Calculated properties

Mg2ScZn (space group F-43m) by HSE06 (remark: doubtful: it includes the strain energy of another functional's geometry) -> heat of formation -0.13 eV atom⁻¹
monoclinic Pb₂BiNbO₆ (space group C2/m) by LDA -> heat of formation -1.98 eV atom⁻¹
SrCuSb (space group P-6m2) by SCAN -> heat of formation -0.77 eV atom⁻¹
hexagonal ordered Ba₀.₅Sr₀.₅As (space group P6̄m2) by vdW-DF3-opt1 -> heat of formation -1.12 eV atom⁻¹
tetragonal In₂Al₅As₇ (space group I4̄m2) by PET-OMat-S+D3(BJ) (machine-learned potential) -> heat of formation -0.33 eV atom⁻¹
tetragonal MgBe₂ZnSe₄ (space group P4̄2m) by r2SCAN+D3(BJ)-ATM -> heat of formation -0.98 eV atom⁻¹
hexagonal HfZr₃Nb₂N₆ (space group P6̄m2) by r2SCAN -> heat of formation -1.67 eV atom⁻¹
ScAgF4 (space group P4/mmm) by RPA@r2SCAN -> heat of formation -3.07 eV atom⁻¹
Cs2TiF6 (space group Fm-3m) by HSE06 -> heat of formation -3.43 eV atom⁻¹
rhombohedral Ti₆NbMoC₄ (space group R3m) by HSE06 -> heat of formation -0.67 eV atom⁻¹
orthorhombic Ba₃BrCl₅ (space group Amm2) by PET-OMat-S (machine-learned potential) -> heat of formation -2.65 eV atom⁻¹
Ba3Sr3As2PBr3 (space group Cm) by PET-MAD-S 1.6 (machine-learned potential) -> heat of formation -1.93 eV atom⁻¹
orthorhombic V₅Al (space group Cmmm) by PET-MAD-S 1.6 (machine-learned potential) -> heat of formation -0.12 eV atom⁻¹
orthorhombic LaZnSi (space group Pmmm) by r2SCAN+D3(BJ) (remark: doubtful: it includes the strain energy of another functional's geometry) -> heat of formation -0.71 eV atom⁻¹
SrAl2O4 (space group Pnma) by PBEsol -> heat of formation -2.99 eV atom⁻¹; vs observed: SrAl2O4 (SOL-A): formation enthalpy = -559.4 kcal/mol (298 K)
orthorhombic In₃AlP₂Sb₂ (space group Cmm2) by r2SCAN -> heat of formation -0.29 eV atom⁻¹
monoclinic La₆AsP₃Se₂ (space group C2) by r2SCAN+SOC -> heat of formation -2.05 eV atom⁻¹
rhombohedral InAl₄SbAs₄ (space group R3m) by PET-OMAD-S (machine-learned potential) -> heat of formation -0.29 eV atom⁻¹
rhombohedral LaC₃O₆H₃ (space group R3m) by HSE06 (remark: doubtful: it includes the strain energy of another functional's geometry) -> heat of formation -1.53 eV atom⁻¹
Ca2MgTe3 (space group P-3m1) by r2SCAN -> heat of formation -1.59 eV atom⁻¹
tetragonal TiHfCN (space group P4mm) by PBEsol -> heat of formation -1.42 eV atom⁻¹
trigonal PbZnSnS₃ (space group P3m1) by HSE06 (remark: doubtful: it includes the strain energy of another functional's geometry) -> heat of formation -0.44 eV atom⁻¹
orthorhombic BaLaCuS₂Se (space group Cmcm) by PBEsol+D3 -> heat of formation -1.80 eV atom⁻¹
Zr2Al (space group P-62m) by r2SCAN -> heat of formation -0.27 eV atom⁻¹